Simulation summary

When LuRhIn in No. 62 (at the r2SCAN equilibrium geometry, lattice constants ordered b < a < c) is calculated with LAK + Boltzmann transport with a constant mean free path (remark: not checked against measurements), the transverse ordinary magnetoresistance Δρ/ρ0 (three-axis mean, B × mean free path = 100 T·nm) is 1.9 %, the transverse ordinary magnetoresistance Δρ/ρ0 (three-axis mean, B × mean free path = 1000 T·nm) is 46 %, the ordinary (orbital) longitudinal magnetoresistance averaged over three axes at a field–mean-free-path product of 100 T nm is 1.1 % and the ordinary (orbital) longitudinal magnetoresistance averaged over three axes at a field–mean-free-path product of 1000 T nm is 22 %.

We ran r²SCAN + Boltzmann transport with a constant mean free path on SrAu3Al2 in Pnma (r2SCAN structure, axes b < c < a) (remark: not checked against measurements) and found that its transverse ordinary magnetoresistance Δρ/ρ0 (three-axis mean, B × mean free path = 100 T·nm) is 5.8 %, its transverse ordinary magnetoresistance Δρ/ρ0 (three-axis mean, B × mean free path = 1000 T·nm) is 100 %, its ordinary (orbital) longitudinal magnetoresistance averaged over three axes at a field–mean-free-path product of 100 T nm is 3.0 % and its ordinary (orbital) longitudinal magnetoresistance averaged over three axes at a field–mean-free-path product of 1000 T nm is 45 %.

When RhZn in Pm-3m (r2SCAN structure) is calculated with r²SCAN+SOC + Boltzmann transport with a constant mean free path (remark: not checked against measurements), the transverse ordinary magnetoresistance Δρ/ρ0 (three-axis mean, B × mean free path = 100 T·nm) is 0.17 %, the transverse ordinary magnetoresistance Δρ/ρ0 (three-axis mean, B × mean free path = 1000 T·nm) is 8.8 %, the ordinary (orbital) longitudinal magnetoresistance averaged over three axes at a field–mean-free-path product of 100 T nm is 0.046 % and the ordinary (orbital) longitudinal magnetoresistance averaged over three axes at a field–mean-free-path product of 1000 T nm is 1.6 %.

We ran r²SCAN + Boltzmann transport with a constant mean free path on CaZn11 in I41/amd (r2SCAN structure) (remark: not checked against measurements) and found that its transverse ordinary magnetoresistance Δρ/ρ0 (three-axis mean, B × mean free path = 100 T·nm) is 3.3 %, its transverse ordinary magnetoresistance Δρ/ρ0 (three-axis mean, B × mean free path = 1000 T·nm) is 58 %, its ordinary (orbital) longitudinal magnetoresistance averaged over three axes at a field–mean-free-path product of 100 T nm is 1.7 % and its ordinary (orbital) longitudinal magnetoresistance averaged over three axes at a field–mean-free-path product of 1000 T nm is 18 %.

We ran LAK + Boltzmann transport with a constant mean free path on Lu5NiPb3 in No. 193 (geometry optimized at the r²SCAN level) (remark: not checked against measurements) and found that its transverse ordinary magnetoresistance Δρ/ρ0 (three-axis mean, B × mean free path = 100 T·nm) is 6.6 %, its transverse ordinary magnetoresistance Δρ/ρ0 (three-axis mean, B × mean free path = 1000 T·nm) is 140 %, its ordinary (orbital) longitudinal magnetoresistance averaged over three axes at a field–mean-free-path product of 100 T nm is 3.7 % and its ordinary (orbital) longitudinal magnetoresistance averaged over three axes at a field–mean-free-path product of 1000 T nm is 48 %.

When Ti2TlC in P63/mmc (r2SCAN structure) is calculated with r²SCAN+SOC + Boltzmann transport with a constant mean free path (remark: not checked against measurements), the transverse ordinary magnetoresistance Δρ/ρ0 (three-axis mean, B × mean free path = 100 T·nm) is 2.1 %, the transverse ordinary magnetoresistance Δρ/ρ0 (three-axis mean, B × mean free path = 1000 T·nm) is 67 %, the ordinary (orbital) longitudinal magnetoresistance averaged over three axes at a field–mean-free-path product of 100 T nm is 0.17 % and the ordinary (orbital) longitudinal magnetoresistance averaged over three axes at a field–mean-free-path product of 1000 T nm is 3.9 %.

When In3S4 in No. 227 (geometry optimized at the r²SCAN level) is calculated with LAK + Boltzmann transport with a constant mean free path (remark: not checked against measurements), the transverse ordinary magnetoresistance Δρ/ρ0 (three-axis mean, B × mean free path = 100 T·nm) is 0.20 %, the transverse ordinary magnetoresistance Δρ/ρ0 (three-axis mean, B × mean free path = 1000 T·nm) is 10 %, the ordinary (orbital) longitudinal magnetoresistance averaged over three axes at a field–mean-free-path product of 100 T nm is 0.16 % and the ordinary (orbital) longitudinal magnetoresistance averaged over three axes at a field–mean-free-path product of 1000 T nm is 6.8 %.

We ran r²SCAN+SOC + Boltzmann transport with a constant mean free path on HfV2H4 in No. 88 (geometry optimized at the r²SCAN level) (remark: not checked against measurements) and found that its transverse ordinary magnetoresistance Δρ/ρ0 (three-axis mean, B × mean free path = 100 T·nm) is 1.2 %, its transverse ordinary magnetoresistance Δρ/ρ0 (three-axis mean, B × mean free path = 1000 T·nm) is 40 %, its ordinary (orbital) longitudinal magnetoresistance averaged over three axes at a field–mean-free-path product of 100 T nm is 0.67 % and its ordinary (orbital) longitudinal magnetoresistance averaged over three axes at a field–mean-free-path product of 1000 T nm is 15 %.

When Ba3Pb5 in Cmcm (r2SCAN structure, axes b < a < c) is calculated with PBEsol + Boltzmann transport with a constant mean free path (remark: not checked against measurements), the transverse ordinary magnetoresistance Δρ/ρ0 (three-axis mean, B × mean free path = 100 T·nm) is 3.3 %, the transverse ordinary magnetoresistance Δρ/ρ0 (three-axis mean, B × mean free path = 1000 T·nm) is 86 %, the ordinary (orbital) longitudinal magnetoresistance averaged over three axes at a field–mean-free-path product of 100 T nm is 2.1 % and the ordinary (orbital) longitudinal magnetoresistance averaged over three axes at a field–mean-free-path product of 1000 T nm is 34 %.

When TiPdSi in No. 62 (at the r2SCAN equilibrium geometry, lattice constants ordered b < a < c) is calculated with r²SCAN+SOC + Boltzmann transport with a constant mean free path (remark: not checked against measurements), the transverse ordinary magnetoresistance Δρ/ρ0 (three-axis mean, B × mean free path = 100 T·nm) is 5.0 %, the transverse ordinary magnetoresistance Δρ/ρ0 (three-axis mean, B × mean free path = 1000 T·nm) is 170 %, the ordinary (orbital) longitudinal magnetoresistance averaged over three axes at a field–mean-free-path product of 100 T nm is 0.71 % and the ordinary (orbital) longitudinal magnetoresistance averaged over three axes at a field–mean-free-path product of 1000 T nm is 10 %.

We ran r²SCAN + Boltzmann transport with a constant mean free path on ScAuAl in P-62c (r2SCAN structure) (remark: not checked against measurements) and found that its transverse ordinary magnetoresistance Δρ/ρ0 (three-axis mean, B × mean free path = 100 T·nm) is 3.2 %, its transverse ordinary magnetoresistance Δρ/ρ0 (three-axis mean, B × mean free path = 1000 T·nm) is 40 %, its ordinary (orbital) longitudinal magnetoresistance averaged over three axes at a field–mean-free-path product of 100 T nm is 0.89 % and its ordinary (orbital) longitudinal magnetoresistance averaged over three axes at a field–mean-free-path product of 1000 T nm is 8.3 %.

We ran HSE06 + Boltzmann transport with a constant mean free path on Sc2Ir in No. 227 (geometry optimized at the r²SCAN level) (remark: not checked against measurements) and found that its transverse ordinary magnetoresistance Δρ/ρ0 (three-axis mean, B × mean free path = 100 T·nm) is 2.3 %, its transverse ordinary magnetoresistance Δρ/ρ0 (three-axis mean, B × mean free path = 1000 T·nm) is 64 %, its ordinary (orbital) longitudinal magnetoresistance averaged over three axes at a field–mean-free-path product of 100 T nm is 1.2 % and its ordinary (orbital) longitudinal magnetoresistance averaged over three axes at a field–mean-free-path product of 1000 T nm is 20 %.

When Zr5CSb3 in No. 193 (geometry optimized at the r²SCAN level) is calculated with PBEsol + Boltzmann transport with a constant mean free path (remark: not checked against measurements), the transverse ordinary magnetoresistance Δρ/ρ0 (three-axis mean, B × mean free path = 100 T·nm) is 4.8 %, the transverse ordinary magnetoresistance Δρ/ρ0 (three-axis mean, B × mean free path = 1000 T·nm) is 100 %, the ordinary (orbital) longitudinal magnetoresistance averaged over three axes at a field–mean-free-path product of 100 T nm is 2.6 % and the ordinary (orbital) longitudinal magnetoresistance averaged over three axes at a field–mean-free-path product of 1000 T nm is 36 %.

When Ti2Pd3 in Cmcm (r2SCAN structure, axes c < b < a) is calculated with r²SCAN + Boltzmann transport with a constant mean free path (remark: not checked against measurements), the transverse ordinary magnetoresistance Δρ/ρ0 (three-axis mean, B × mean free path = 100 T·nm) is 3.3 %, the transverse ordinary magnetoresistance Δρ/ρ0 (three-axis mean, B × mean free path = 1000 T·nm) is 75 %, the ordinary (orbital) longitudinal magnetoresistance averaged over three axes at a field–mean-free-path product of 100 T nm is 1.8 % and the ordinary (orbital) longitudinal magnetoresistance averaged over three axes at a field–mean-free-path product of 1000 T nm is 30 %.

We ran HSE06 + Boltzmann transport with a constant mean free path on Ba3Sn5 in Cmcm (r2SCAN structure, axes b < a < c) (remark: not checked against measurements) and found that its transverse ordinary magnetoresistance Δρ/ρ0 (three-axis mean, B × mean free path = 100 T·nm) is 2.8 %, its transverse ordinary magnetoresistance Δρ/ρ0 (three-axis mean, B × mean free path = 1000 T·nm) is 76 %, its ordinary (orbital) longitudinal magnetoresistance averaged over three axes at a field–mean-free-path product of 100 T nm is 1.5 % and its ordinary (orbital) longitudinal magnetoresistance averaged over three axes at a field–mean-free-path product of 1000 T nm is 27 %.

We ran PBEsol + Boltzmann transport with a constant mean free path on A15 V3Co (geometry optimized at the r²SCAN level) (remark: not checked against measurements) and found that its transverse ordinary magnetoresistance Δρ/ρ0 (three-axis mean, B × mean free path = 100 T·nm) is 0.97 %, its transverse ordinary magnetoresistance Δρ/ρ0 (three-axis mean, B × mean free path = 1000 T·nm) is 24 %, its ordinary (orbital) longitudinal magnetoresistance averaged over three axes at a field–mean-free-path product of 100 T nm is 0.47 % and its ordinary (orbital) longitudinal magnetoresistance averaged over three axes at a field–mean-free-path product of 1000 T nm is 4.7 %.